With harmonic transition-state theory on rev-vdW-DF2, we obtain for H<sub>2</sub>O* + Cl* → HCl* + OH* over the Al-terminated γ-TiAl (110) surface (remark: this method missed its lab check on barriers; a lower minimum lies just before the saddle) a log10 of the forward reaction rate per site in s⁻¹ at unit coverages and 200 °C of 7.4, a log10 of the forward reaction rate per site in s⁻¹ at unit coverages and 300 °C of 8.1 and a log10 of the forward reaction rate per site in s⁻¹ at unit coverages and 400 °C of 8.5.
With harmonic transition-state theory on optB88-vdW//rev-vdW-DF2, we obtain for the elementary step cyclo[C(CHCH)CHCHCHCHCH]* + O* -> cyclo[C(CHC)CHCHCHCHCH]* + OH* on the Ru(10-15) surface (remark: the same calculation in rev-vdW-DF2 missed its lab check on barriers) a log10 of the forward reaction rate per site in s⁻¹ at unit coverages and 200 °C of 0.5, a log10 of the forward reaction rate per site in s⁻¹ at unit coverages and 300 °C of 2.7, a log10 of the forward reaction rate per site in s⁻¹ at unit coverages and 400 °C of 4.3 and a log₁₀(k_−1/s⁻¹), reverse step, per site with θ = 1 for each reacting adsorbate, T = 300 °C of 1.5.
Calculations on the reaction C2H2* → 2 CH* on Si-terminated C49-TiSi2(021) (axes a < c < b) with harmonic transition-state theory on optB88-vdW//rev-vdW-DF2 (remark: the same calculation in rev-vdW-DF2 missed its lab check on barriers) yield a log10 k<sub>f</sub>(200 °C) in s⁻¹ of 5.9, a log10 k<sub>f</sub>(300 °C) in s⁻¹ of 7.2, a log10 k<sub>f</sub>(400 °C) in s⁻¹ of 8.1, a log₁₀(k_−1/s⁻¹), reverse step, per site with θ = 1 for each reacting adsorbate, T = 300 °C of -0.5 and a log10 of the probability of reaction per surface impingement from the gas at 300 °C of 0.0.
Calculations on Ta(CH<sub>3</sub>)<sub>2</sub>Cl<sub>2</sub>(a) → Ta(CH<sub>3</sub>)Cl<sub>2</sub>(a) + CH<sub>3</sub>(a) at the Al-terminated Al<sub>3</sub>Ta(110) surface with harmonic transition-state theory on optB88-vdW//rev-vdW-DF2 (remark: the same calculation in rev-vdW-DF2 missed its lab check on barriers) yield a log10 k<sub>f</sub>(200 °C) in s⁻¹ of 7.6, a log10 k<sub>f</sub>(300 °C) in s⁻¹ of 8.6, a log10 k<sub>f</sub>(400 °C) in s⁻¹ of 9.3 and a log₁₀(k_−1/s⁻¹), reverse step, per site with θ = 1 for each reacting adsorbate, T = 300 °C of 7.8.
With harmonic transition-state theory on RPBE//rev-vdW-DF2, we obtain for CH<sub>3</sub>CHCH<sub>2</sub>(a) → CH<sub>3</sub>CCH<sub>2</sub>(a) + H(a) on the Cu(111) facet (remark: the reactant is unbound in this method, so this means little) a log10 k<sub>f</sub>(200 °C) in s⁻¹ of -0.6, a log10 k<sub>f</sub>(300 °C) in s⁻¹ of 1.8 and a log10 k<sub>f</sub>(400 °C) in s⁻¹ of 3.5.
Calculations on the reaction AlH(N(CH3)2)* → Al(N(CH3)2)* + H* on Mo(110) with harmonic transition-state theory on r²SCAN+rVV10//rev-vdW-DF2 (remark: the same calculation in rev-vdW-DF2 missed its lab check on barriers; a bond is so stretched that an adsorbate may be little more than its pieces) yield a log10 k<sub>f</sub>(200 °C) in s⁻¹ of 12.8, a log10 k<sub>f</sub>(300 °C) in s⁻¹ of 12.9 and a log10 k<sub>f</sub>(400 °C) in s⁻¹ of 12.9.
With harmonic transition-state theory on RPBE//rev-vdW-DF2, we obtain for the reaction Ir(cod)* → Ir(cyclo[CCH2CH2CHCHCH2CH2CH])* + H* on Si-terminated IrSi(011) (axes b < a < c) (cod: 1,5-cyclooctadiene) a log10 k<sub>f</sub>(200 °C) in s⁻¹ of -4.1, a log10 k<sub>f</sub>(300 °C) in s⁻¹ of -1.2, a log10 k<sub>f</sub>(400 °C) in s⁻¹ of 0.9 and a log₁₀(k_−1/s⁻¹), reverse step, per site with θ = 1 for each reacting adsorbate, T = 300 °C of 2.9.
With harmonic transition-state theory on r²SCAN+rVV10//rev-vdW-DF2, we obtain for H loss from adsorbed cyclo[C(CH<sub>3</sub>)CH<sub>2</sub>CH<sub>2</sub>CH<sub>2</sub>CH] to give adsorbed cyclo[C(CH<sub>3</sub>)CH<sub>2</sub>CH<sub>2</sub>CHCH] and adsorbed H on Sc/Si-terminated ScSi(010) (axes ordered c < a < b) (remark: the same calculation in rev-vdW-DF2 missed its lab check on barriers; the program warned about an electronic state) a log10 k<sub>f</sub>(200 °C) in s⁻¹ of 6.3, a log10 k<sub>f</sub>(300 °C) in s⁻¹ of 7.3, a log10 k<sub>f</sub>(400 °C) in s⁻¹ of 8.0, a log₁₀(k_−1/s⁻¹), reverse step, per site with θ = 1 for each reacting adsorbate, T = 300 °C of 4.1 and a log10 of the probability of reaction per surface impingement from the gas at 300 °C of -1.9.
With harmonic transition-state theory on optB88-vdW//rev-vdW-DF2, we obtain for the dissociation of adsorbed AlH<sub>2</sub>(CH<sub>3</sub>CH(CH<sub>3</sub>)O) into adsorbed AlH<sub>2</sub> and adsorbed CH<sub>3</sub>CH(CH<sub>3</sub>)O on Al-terminated Al<sub>3</sub>Ti(110) (remark: the same calculation in rev-vdW-DF2 missed its lab check on barriers) a log10 k<sub>f</sub>(200 °C) in s⁻¹ of 7.8, a log10 k<sub>f</sub>(300 °C) in s⁻¹ of 8.6, a log10 k<sub>f</sub>(400 °C) in s⁻¹ of 9.2, a log₁₀(k_−1/s⁻¹), reverse step, per site with θ = 1 for each reacting adsorbate, T = 300 °C of 12.0 and a log10 of the probability of reaction per surface impingement from the gas at 300 °C of 0.0.
Calculations on NH<sub>2</sub>NH(a) → NHNH(a) + H(a) on the Ir(211) facet with harmonic transition-state theory on RPBE//rev-vdW-DF2 yield a log10 k<sub>f</sub>(200 °C) in s⁻¹ of 8.1, a log10 k<sub>f</sub>(300 °C) in s⁻¹ of 9.1, a log10 k<sub>f</sub>(400 °C) in s⁻¹ of 9.8 and a log₁₀(k_−1/s⁻¹), reverse step, per site with θ = 1 for each reacting adsorbate, T = 300 °C of 0.4.
With harmonic transition-state theory on r²SCAN+rVV10//rev-vdW-DF2, we obtain for the dissociation of Mo(HCl)(NH)Cl<sub>4</sub>* into Mo(NH)Cl<sub>4</sub>* and HCl* on Mo/N-terminated β-Mo<sub>2</sub>N(001) (remark: the same calculation in rev-vdW-DF2 missed its lab check on barriers; may include the slab's own magnetism) a log10 k<sub>f</sub>(200 °C) in s⁻¹ of 2.5, a log10 k<sub>f</sub>(300 °C) in s⁻¹ of 4.2 and a log10 k<sub>f</sub>(400 °C) in s⁻¹ of 5.4.
With harmonic transition-state theory on rev-vdW-DF2, we obtain for CH<sub>3</sub>C(O)CHCHCHCH(a) → CH<sub>3</sub>C(O)CHCHCHC(a) + H(a) on the Rh(211) facet (remark: this method missed its lab check on barriers) a log10 k<sub>f</sub>(200 °C) in s⁻¹ of 11.7, a log10 k<sub>f</sub>(300 °C) in s⁻¹ of 11.9, a log10 k<sub>f</sub>(400 °C) in s⁻¹ of 12.1 and a log₁₀(k_−1/s⁻¹), reverse step, per site with θ = 1 for each reacting adsorbate, T = 300 °C of 5.4.
With harmonic transition-state theory on rev-vdW-DF2, we obtain for the reaction cyclo[CH2CHCHCHCH2CHCHCH]* → cyclo[CH2CHCHCHCHCHCHCH]* + H* on Si-terminated PtSi(011) (axes b < a < c) (remark: this method missed its lab check on barriers) a log10 k<sub>f</sub>(200 °C) in s⁻¹ of 5.3, a log10 k<sub>f</sub>(300 °C) in s⁻¹ of 6.6, a log10 k<sub>f</sub>(400 °C) in s⁻¹ of 7.5 and a log₁₀(k_−1/s⁻¹), reverse step, per site with θ = 1 for each reacting adsorbate, T = 300 °C of 7.0.
Calculations on SiCl<sub>4</sub>(a) → SiCl<sub>3</sub>(a) + Cl(a) on Si-terminated t-MoSi<sub>2</sub>(112) predosed to a coverage of 12.1 O atoms/nm² (surface cell area 1.24 nm²) with harmonic transition-state theory on rev-vdW-DF2 (remark: this method missed its lab check on clean surfaces' barriers; the surface itself rearranges; the layer has a lower arrangement that the search missed; may include a further rebuilding of the surface) yield a log10 k<sub>f</sub>(200 °C) in s⁻¹ of -1.4, a log10 k<sub>f</sub>(300 °C) in s⁻¹ of 1.1 and a log10 k<sub>f</sub>(400 °C) in s⁻¹ of 2.9.
With harmonic transition-state theory on optB88-vdW//rev-vdW-DF2, we obtain for the reaction AlH3(N(CH3)3)* → AlH3* + N(CH3)3* on Al/Ni-terminated NiAl(110) precovered with 6.4 Cl per nm² (surface cell area 0.94 nm²) (remark: the same calculation in rev-vdW-DF2 missed its lab check on clean surfaces' barriers; the layer rearranges into a higher form than its reference, and a lower one may exist; the search may have missed a lower arrangement of the layer; only an estimate, as no saddle converged; may be too fast, as any rise to the separated fragments isn't counted) a log10 k<sub>f</sub>(200 °C) in s⁻¹ of -1.5, a log10 k<sub>f</sub>(300 °C) in s⁻¹ of 1.4 and a log10 k<sub>f</sub>(400 °C) in s⁻¹ of 3.4.
Calculations on SiHF<sub>2</sub>* dissociation to SiF<sub>2</sub>* + H* on Ni-terminated δ-Ni<sub>2</sub>Si(100) (cell axes ordered b < a < c) with harmonic transition-state theory on RPBE//rev-vdW-DF2 yield a log10 k<sub>f</sub>(200 °C) in s⁻¹ of 10.0, a log10 k<sub>f</sub>(300 °C) in s⁻¹ of 10.7 and a log10 k<sub>f</sub>(400 °C) in s⁻¹ of 11.2.
Calculations on N(CH<sub>3</sub>)<sub>3</sub>* + O* → CH<sub>3</sub>N(CH<sub>2</sub>)CH<sub>3</sub>* + OH* on W(110) with harmonic transition-state theory on optB88-vdW//rev-vdW-DF2 (remark: the same calculation in rev-vdW-DF2 missed its lab check on barriers) yield a log10 of the forward reaction rate per site in s⁻¹ at unit coverages and 200 °C of -2.1, a log10 of the forward reaction rate per site in s⁻¹ at unit coverages and 300 °C of 0.4, a log10 of the forward reaction rate per site in s⁻¹ at unit coverages and 400 °C of 2.2 and a log₁₀(k_−1/s⁻¹), reverse step, per site with θ = 1 for each reacting adsorbate, T = 300 °C of 5.2.
With harmonic transition-state theory on r²SCAN+rVV10//rev-vdW-DF2, we obtain for surface decomposition of SiBr<sub>3</sub>CH<sub>3</sub>* to SiBr<sub>2</sub>CH<sub>3</sub>* + Br* on the Si termination of TaSi<sub>2</sub>(10-12) (remark: the same calculation in rev-vdW-DF2 missed its lab check on barriers) a log10 k<sub>f</sub>(200 °C) in s⁻¹ of 7.2, a log10 k<sub>f</sub>(300 °C) in s⁻¹ of 8.1, a log10 k<sub>f</sub>(400 °C) in s⁻¹ of 8.7, a log₁₀(k_−1/s⁻¹), reverse step, per site with θ = 1 for each reacting adsorbate, T = 300 °C of -1.7 and a log10 of the probability of reaction per surface impingement from the gas at 300 °C of -4.6.
Calculations on the CH<sub>3</sub>C(CH<sub>2</sub>)NC(CH<sub>2</sub>)N* fragmentation step giving CH<sub>3</sub>CCH<sub>2</sub>* + CH<sub>2</sub>C(N)N* on a NiSi(111) slab with an Ni/Si mixed termination with harmonic transition-state theory on optB88-vdW//rev-vdW-DF2 (remark: the same calculation in rev-vdW-DF2 missed its lab check on barriers) yield a log10 k<sub>f</sub>(200 °C) in s⁻¹ of 0.8, a log10 k<sub>f</sub>(300 °C) in s⁻¹ of 3.1, a log10 k<sub>f</sub>(400 °C) in s⁻¹ of 4.7 and a log₁₀(k_−1/s⁻¹), reverse step, per site with θ = 1 for each reacting adsorbate, T = 300 °C of -4.3.
With harmonic transition-state theory on rev-vdW-DF2, we obtain for the reaction AlH3(N(CH3)3)* → AlH2(N(CH3)3)* + H* on Al/Sc-terminated Al3Sc(111) precovered with 10.3 Sc per nm² (surface cell area 1.16 nm²) (remark: this method missed its lab check on clean surfaces' barriers; it may split as it lands; the saddle has no imaginary mode on a rigid slab; may be too fast, as any rise to the separated fragments isn't counted) a log10 k<sub>f</sub>(200 °C) in s⁻¹ of 12.1, a log10 k<sub>f</sub>(300 °C) in s⁻¹ of 12.3 and a log10 k<sub>f</sub>(400 °C) in s⁻¹ of 12.4.
Calculations on the SiCl<sub>2</sub>SiCl<sub>3</sub>* fragmentation step giving SiCl<sub>3</sub>* + SiCl<sub>2</sub>* on a CoSi(100) slab with an Co/Si mixed termination with harmonic transition-state theory on r²SCAN+rVV10//rev-vdW-DF2 (remark: the same calculation in rev-vdW-DF2 missed its lab check on barriers; an adsorbate has partly split; the saddle has no imaginary mode on a rigid slab; the barrier may be far too high, as the path may not begin at the reactant's lowest pose; the slab's lower magnetic state isn't used) yield a log10 k<sub>f</sub>(200 °C) in s⁻¹ of 7.0, a log10 k<sub>f</sub>(300 °C) in s⁻¹ of 8.1 and a log10 k<sub>f</sub>(400 °C) in s⁻¹ of 8.8.
Calculations on CH<sub>2</sub>NH(a) → CHNH(a) + H(a) on the Pt(111) facet with harmonic transition-state theory on RPBE//rev-vdW-DF2 yield a log10 k<sub>f</sub>(200 °C) in s⁻¹ of 7.8, a log10 k<sub>f</sub>(300 °C) in s⁻¹ of 8.9, a log10 k<sub>f</sub>(400 °C) in s⁻¹ of 9.6, a log₁₀(k_−1/s⁻¹), reverse step, per site with θ = 1 for each reacting adsorbate, T = 300 °C of 4.8 and a log10 of the probability of reaction per surface impingement from the gas at 300 °C of -4.6.
With harmonic transition-state theory on optB88-vdW//rev-vdW-DF2, we obtain for the reaction CCHCHCC* → CHCHCC* + C* on Al/Ir-terminated IrAl(110) (remark: the same calculation in rev-vdW-DF2 missed its lab check on barriers; the barrier may be too low, as DFT didn't follow the whole path) a log10 k<sub>f</sub>(200 °C) in s⁻¹ of -5.9, a log10 k<sub>f</sub>(300 °C) in s⁻¹ of -2.6, a log10 k<sub>f</sub>(400 °C) in s⁻¹ of -0.2 and a log₁₀(k_−1/s⁻¹), reverse step, per site with θ = 1 for each reacting adsorbate, T = 300 °C of 5.4.